r²SCAN ΔSCF predicts that the nearest metal to an H on metal at an O vacancy holding one H (charge +1) in a-InZnO (In:Zn = 1:3) (remark: not checked against measurements; a learned potential made the glass; some sites aren't minima in HSE06; some sites include a lasting rearrangement of the glass) has a scatter (1σ) of the core-level Zn 2p binding-energy shift (over 20 sites where that is Zn) of 0.22 eV.